DFT-PBEsol run on Pd2CaP2 (space group I4/mmm), neutral Ca vacancy, simulation box of 25 atoms finished: density of states N(E) averaged over approximately EF ± 0.4 eV = 0.423 states/eV per atom
DFT-PBE run on SrBaF2Cl2 (space group Imma) finished: a-axis lattice constant = 6.081 Å, cell parameter along the b axis = 6.123 Å, c = 14.36 Å
DFT (LDA) run on Janus PtSSe, freestanding sheet, 3-layer-thick film (remark: doubtful) finished: vacuum work function = 5.81 eV
DFT (LDA) run on SC16 GaAs, Sn at the As position, site fraction 1/16 finished: a-axis lattice constant = 6.914 Å, average nearest-neighbor distance at the 4-coordinate dopant site = 2.591 Å, relative change in volume per atom = 1.042 %
MS2 run on alpha-SnS (space group Pnma), (110) surface, 9.5 Å film finished: surface energy γ = 0.46 J m⁻²
DFT-r2SCAN run on Ca2N (11-20) (space group R-3m), 8.9 Å thick (remark: doubtful: it includes the strain energy of another functional's geometry) finished: surface energy γ = 0.97 J m⁻²
DFT-PBE run on GeSn3PO7 (space group Pmm2), far pair (remark: doubtful) finished: total magnetic moment per cell = 2 μB, max. atomic spin moment ms = 0.376 μB, defect–defect interaction energy (negative if attractive) = 0.344 eV
DFT-PBE run on ordered Ga0.5Al0.5N (space group C222), neutral N vacancy, 32-atom supercell under -0.5% (110) biaxial strain ({100} of the parent cubic lattice) finished: average displacement of first-nearest-neighbor atoms away from the defect site = -0.045 Å, max. displacement of host atoms = 0.159 Å
DFT-PBE run on wurtzite ZnSe (space group P6_3mc), neutral Se vacancy, 36-atom supercell at +2% equibiaxial strain parallel to (0001), Se-rich growth conditions finished: defect formation enthalpy ΔHf = 3.39 eV
DFT (LDA) run on FeRu (space group P4/mmm), (110) surface, 3.6 Å film (remark: doubtful) finished: density of states N(E) averaged over approximately EF ± 0.2 eV = 2.200 states/eV per atom
DFT-r2SCAN run on ordered PtGe0.375Si0.625 (space group Pm), neutral Pt vacancy (site 1 of 6), 32-atom cell, μi = μi(pure element) finished: defect formation enthalpy ΔHf = 1.71 eV
LDA (VWN) run on InTl (11-20) (space group R-3m), 10.4 Å thick (remark: doubtful: it includes the strain energy of another functional's geometry) finished: surface energy γ = 0.48 J m⁻²
DFT-PBEsol run on LiHS (space group Pmc2_1), Br at the S position (site 1 of 2), site fraction 1/8 finished: total magnetic moment per cell = 1 μB, max. atomic spin moment ms = 0.208 μB
DFT-PBE run on WS2, freestanding sheet finished: EA = 3.91 eV
DFT (LDA) run on 6H-ZnS (10-10) (space group P6_3mc), 7.5 Å thick finished: surface energy γ = 1.01 J m⁻²
GFN1-xTB (tight binding) run on ordered AlP0.5As0.5 (space group Pmc2_1) finished: volume per atom = 21.4 Å³ per atom